First-principles data

a-SiO₂ surface at a coverage of 4.1 OH/nm², band of the Si-O stretch of OH bonded to Si (mixed with the antisymmetric Si-O stretch of OH bonded to Si; bend of OH bonded to Si; the higher in wavenumber of 2 such; one mode per cell), computational cell 1.5 nm² in area | r2SCAN+rVV10 (remark: such values missed their lab check in r2SCAN+rVV10; one small patch, and a learned potential made the glass) | harmonic frequency: 1063 cm^-1 | harmonic wavenumber ν̃ of the deuterated analogue (D instead of H): 1029 cm^-1
chlorine-terminated m-HfO₂(1̄11) with a Cl surface density of 9.2 nm⁻², ligand transfer Cl* + Hhfac → hfac* + HCl, which hands hfac to a top Hf atom (originally bonded to 4 O and 3 Cl), periodic surface cell, 1.31 nm² in area | r2SCAN+rVV10 (remark: a far lower form of the product probably exists; includes the strain of a crowded layer) | difference in zero-point vibrational energy between the separated products and the separated reactants: -0.13 eV